First-principles data

Task: estimate the MACE-MPA-0 (machine-learned potential) result for orthorhombic TiMoSi4 (space group F222).
Answer: volume 13.7 Å³ per atom